W$_{3}$FeV$_{4}$ (space group Im$\bar{3}$m) was studied in DFT (PBEsol) (remark: doubtful), where its enthalpy of mixing ΔH$_{mix}$ from the Pm$\bar{3}$m end members VW and VFe equals 17.26 meV/atom.